| Compound | System | Theory | Remark | Result |
|---|---|---|---|---|
| a-SiO2 with a surface OH coverage of 4.1 per nm² | reaction Mo(CO)6 → Mo(CO)5* + CO at a full inhibitor layer of (dimethylamino)dimethyl(octyl)silane (bound by SiMe2(nOct)(NMe2) + H* → SiC10H23* + C2H7N; 2.8 per nm²), less one molecule per cell,, 1.45 nm² of surface per supercell | r²SCAN+rVV10 | one patch of a glass that a learned potential made; the reference layer relaxed to a lower form; the slab has a lower form | interatomic distance between the reacting molybdenum and oxygen atoms at the transition state 2.82 angstrom; interatomic distance between the reacting molybdenum and carbon atoms at the transition state 2.98 angstrom |
| clean Mo(110) | reaction [C5H7O2]* + MoF6 → F* + [C5H7O2]MoF5* at a full inhibitor layer of acetylacetone (enol) (bound by Hacac → C5H7O2* + ½ H2; 3.3 per nm²), 1.54 nm² of surface per supercell | r²SCAN+rVV10 | - | interatomic distance between the reacting molybdenum and oxygen atoms at the transition state 2.18 angstrom; TS Mo···F distance, shorter reacting contact 2.22 angstrom; longer active Mo-F distance in the transition state 2.48 angstrom |
| bare Co(0001) | reaction [C2H5O]* + MoCl5 → Cl* + [C2H5O]MoCl4* at a full inhibitor layer of ethanol (bound by EtOH → C2H5O* + ½ H2; 5.4 per nm²), 1.47 nm² cell | r²SCAN+rVV10 | - | interatomic distance between the reacting molybdenum and oxygen atoms at the transition state 2.93 angstrom; interatomic distance between the reacting molybdenum and chlorine atoms at the transition state 4.09 angstrom; interatomic distance between the reacting chlorine and cobalt atoms at the transition state 2.30 angstrom |